Simulation summary

Formula  Space group  System  Theory  Remark  Mean electron mass [m_e]
Lu2Ge2O5  P-3m1  at 2 GPa  PBE  -  0.38
Ba2SrHf3O9  P4/mmm  -  PW91  -  0.47
WMoS₂Se₂  -  two-dimensional crystal  PBE  -  0.44
GeSnS2  P4mm  -  rev-vdW-DF2  doubtful: the gap is so narrow that the bands may be inverted  0.26
InGaS₂  R3m  -  r2SCAN+D3(BJ)  -  0.19
scandium orthoaluminate (ScAlO₃)  R3m  +2% uniaxial deformation along [112̄0]  PBE  doubtful  1.66
Hf₂GeO₆  P3̄m1  -  PBEsol  doubtful  0.82
Ba₂SnTiO₆  P4/mmm  (110) biaxial strain, ε = +0.5%  PBE  -  0.28
InGa₃Al₄N₈  Cm  +1% uniaxial deformation along [001]  PBEsol  -  0.23
W₄Se₇S  Cm  (001) biaxial strain, ε = -1%  PBE  doubtful  0.44
Mg2Zn2TeSe3  Fmm2  -  mBJ  -  0.22
ScLuO₃  P3m1  -  PBE  -  1.04
Mg₂ZnO₃  I4/mmm  (001) biaxial strain, ε = -1.6%  optB88-vdW  -  0.29
TiSi₄C₅  Imm2  -  PBEsol  -  0.38
ScZnInO₄  R3m  -  LDA  -  0.26
KLaZr2O6  P4/mmm  -  PBE  -  0.61
BeCd4Zn3Te8  Pm  -1% biaxial strain in the (100) plane  LDA  -  0.10
MgZn₇O₈  Cm  +1% uniaxial deformation along [100]  PBE+D3(BJ)  -  0.19
Mg2Cd3O5  Imm2  -  PBEsol  -  0.16
Ge₂ZrTiO₆  I4mm  -  revTPSS  -  0.41
rock salt rubidium hydride  Fm3̄m  (001) biaxial strain, ε = +0.75%  vdW-DF-cx  doubtful: the differences between the cells may be largely numerical noise or rounding  0.44
ZrSn₂N₄  Pm  -  r²SCAN  -  0.26
monoclinic zirconium(IV) oxide  P2₁/c  -  GLLB-SC  -  1.59
NaMn₂InTe₄  I4̄2m  -  PBE  -  0.93
Y₂Ga₃Al₂N₇  R3m  -  PBEsol  -  0.40
matlockite-type BaFBr  -  -  PBEsol  -  0.51
B1 magnesium monoxide  -  +0.75% uniaxial deformation along [110]  PBE+D3(BJ)  -  0.35
Ge4SSe3  Pm  +1% uniaxial strain along [001], other dimensions held  rev-vdW-DF2  -  0.25
SnPt2S6  P-31m  -1% biaxial strain in the (0001) plane  PBE+D3(BJ)  doubtful  0.75
Li2VCo3O8  R3m  -  PBE  -  5.42
hexagonal boron nitride  -  +0.8% uniaxial deformation along [11̄00]  rev-vdW-DF2  -  0.52
BaFCl  P4/nmm  (100) biaxial strain, ε = -1.5%  PW91  -  0.55